Calculated properties

According to DFT-PBEsol, a neutral Ga-on-Mn antisite defect in Ga$_{2}$MnCr$_{3}$ (P4mm) (24-atom supercell) (remark: doubtful) has a mean density of states in a window of roughly ±0.4 eV centred on E$_{F}$ of 0.781 states/eV per atom, a near-E$_{F}$ spin polarization of -5.44 %, a total magnetization of the cell of 3.268 μB and a max. atomic spin moment m$_{s}$ of 1.108 μB.